Calculated properties

When Ge on Al's site next to Zr on Al's site in wurtzite AlN (space group P63mc) (charge -1, spin 1/2, about Cs symmetry, nucleus: Al with 4 N at 1.85 to 1.90 Å, 3.34 Å from the atom with the most spin, mean of 2 alike) is calculated with DD-PBE0 on HSE06 geometries, the ²⁷Al nuclear quadrupole coupling constant (NQCC) is -2.37 MHz and the net unpaired spin inside the atomic Voronoi polyhedron is 0.007 electrons.